MnIr3 (space group Pm-3m), (111) surface, 8.7 Å film by DFT-HSE06 => computed energy gap 0.00 eV
Al1 As2 In2 N1(100) surface (space group I-4m2, #119), film thickness 5.9 Å by DFT-HSE06 => computed min. direct gap 0.596 eV
gallium aluminum selenide (GaAl4Se7) (space group Pmn21, #31), neutral Al monovacancy (site 1 of 2), 24 atoms/cell by DFT-HSE06 (remark: doubtful: the average over energy may be far from the value at the Fermi level itself, and can even change the other way) => density of states N(E) averaged over approximately EF ± 0.4 eV 0.144 states/eV per atom
rubidium magnesium antimonide (RbMg4Sb3) (space group R-3m, #166), Bi replacing Mg (4-fold site), 1/16 substitution by LAK => total spin magnetic moment of the cell 1 μB, max. atomic spin moment ms 0.403 μB
yttrium nitride (Y5N) (space group R-3m, #166) by DFT-PBEsol => elastic stiffness coefficient c33 114.9 GPa, elastic stiffness coefficient c44 15.34 GPa, ν_VRH 0.287, vL (polycrystal) 4.327 km/s, polycrystalline transverse sound velocity 2.366 km/s, θD^el 266.7 K
palladium triphosphide (space group Im-3, #204) by DFT-r2SCAN => density of states N(E) averaged over approximately EF ± 0.4 eV 0.383 states/eV per atom
Br1 I1 O2 Y2 (space group P4mm, #99) by DFT (LDA) => bulk modulus B 40 GPa
intermetallic Nb3W4Mo (space group P4mm, #99) by DFT-PBEsol => volume 16.2 A^3/atom
intermetallic Zr6FeCo5(010) surface (space group Cmmm, #65), film thickness 6.7 Å by HISS => density of states N(E) averaged over approximately EF ± 0.2 eV 0.436 states/eV per atom, spin polarization near the Fermi level -1.70 %, max. atomic spin moment ms 2.278 μB
ScRhPtZn (space group F-43m), (110) surface, 6.6 Å film by DFT-PBEsol => WF 4.27 eV
intermetallic Pd2Au5Ag (space group Pbam, #55) by DFT-r2SCAN => lattice parameter a 5.749 angstrom, length of lattice vector b 11.51 angstrom, c-axis length 4.058 angstrom
intermetallic FeIr2Rh(110) surface (space group Pmm2, #25), film thickness 4.3 Å by optB88-vdW (remark: not the ground state) => magnetic moment per atom 0.73 μB per atom
gallium aluminum antimonide (GaAl7Sb8) (space group P3m1, #156), In replacing Al (site 3 of 7), 1/21 substitution by PET-OMat-S (machine-learned potential) => substitution energy 0.15 eV
V2W, (10-10) film, about 11 Å thick ({211} on the underlying cubic axes) by DFT-PBEsol => WF 3.95 eV
intermetallic Ta4W3 (space group Cm, #8) by DFT-PBEsol => softest optical mode frequency at q = 0 (negative if unstable) 106.4 cm^-1
stannite Cu2HgSnTe4 by DFT-HSE06 => computed largest spacing between adjacent energy levels near the Fermi level 0.519 eV, computed electronic gap between occupied and empty levels 0.519 eV